Computed values

Mg2NiO6Pd (space group R3, #146) | RPA@r2SCAN | enthalpy of mixing ΔH_mix from the R-3 end members MgNiO3 and MgPdO3: 7.880 meV/atom